Computed values

H-terminated Si(001)-(2×1) under −1.5% in-plane strain, reaction Si3H8(g) + H* → SiH3* + Si2H6(g) (exchange with a surface group; the molecule's Si atom gives one of its own H atoms to the leaving group, and takes the surface's) at a surface Si atom, 2.29 nm² cell; transition-state theory on rev-vdW-DF2//r²SCAN+rVV10 (remark: not checked against measurements; a higher saddle may lie on the way); log10 of the rate constant in s⁻¹ from the adsorbed state at 800 °C 4.8; log10 of the rate constant in s⁻¹ from the adsorbed state at 1000 °C 6.1
α-cristobalite SiO₂(101) with a surface fluorine density of 4.9 nm⁻², etch step (*O)3SiF + HF(g) + HF(g) → (*O)2SiF2 + *OH + HF(g) (HF breaking the Si-O back bond, with a second HF as the proton's relay), 1.63 nm² cell; transition-state theory on r²SCAN+rVV10 (remark: this method missed its lab check on barriers); log10 of the rate constant in s⁻¹ for reaction from the adsorbed state at 25 °C -3.2; log10 of the rate constant in s⁻¹ for reaction from the adsorbed state at 250 °C 2.8; log10 of the rate constant in s⁻¹ for reaction from the adsorbed state at 600 °C 5.9